Simulation summary

Q: What does r²SCAN give for the (11-1) surface of Ni3Pt7 (C2/m)?
A: The surface energy σ is 2.0 J/m2.

Task: estimate the r²SCAN result for a neutral O vacancy defect in Pr2PdHfO7 (Imma) (remark: 4f moments left out).
Answer: net magnetic moment of the vacancy supercell relative to the pristine supercell 0.00 Bohr magnetons

Task: estimate the r²SCAN result for La8Ru3Si12 (P-6m2).
Answer: ΔHf -0.8 eV atom⁻¹

Task: estimate the r²SCAN+rVV10 result for BaLa11Sb4Te8 (P4/mmm).
Answer: ΔHf -1.8 eV atom⁻¹

Task: estimate the r²SCAN+rVV10 result for Nd2B2C2TeSe (Aea2).
Answer: shear modulus μ 55 GPa and Young's modulus E 132 GPa

Q: What does r²SCAN give for CsBaAu3 (Cmcm)?
A: The ΔHf is -0.6 eV atom⁻¹.

Q: What does r²SCAN+rVV10 give for Ba6RuSn2 (Fm-3m)?
A: The magnetization M is 0.0 μB per atom.

Task: estimate the HSE result for Na4AgCl6 (Cc).
Answer: theoretical smallest direct gap 1.53 eV

Q: What does r²SCAN give for the (001) surface of tetragonal BaO2 (I4/mmm)?
A: The H2O adsorption energy is -0.44 eV.

Task: estimate the r²SCAN result for BaMgGeO4 (P63).
Answer: density 4.44 g/cm3, energy relative to competing phases 33 meV atom⁻¹ and cohesive energy 5.31 eV atom⁻¹

Q: What does the study of adsorption in HSE06+D4 (starting from r²SCAN's structures) give for a (1112)-oriented RuIr2Zn9 surface (I4/mmm)?
A: The adsorption energy ΔE_C calculated with HSE06+D4 is 2.63 eV, the HSE06-D4 adsorption energy of CH3 is 0.53 eV and the HSE06-D4 adsorption energy of C relative to that of CH3 is 2.11 eV.

Task: estimate the HSE result for Cs2Zn25Te26 (P-4m2).
Answer: theoretical smallest direct gap 1.72 eV

Task: estimate the r²SCAN result for Ti2Pd9Sb (P4/mmm).
Answer: magnetization M 0.0 μB per atom

Q: What does r²SCAN give for a (111)-oriented LaMn3Ti4O12 surface (Im-3) (remark: perhaps lowered by a distortion)?
A: The surface energy σ is 1.6 J/m2.

Q: What does r²SCAN+rVV10 give for a (101)-oriented Li5Bi4S9 surface (I4/mmm)?
A: The surface energy σ is 0.4 J/m2.

Q: What does HSE give for La2Se3 (Pnma)?
A: The theoretical Eg is 1.3 eV.
When La2Se3 (I-43d) is measured, the band gap is 2.3 eV.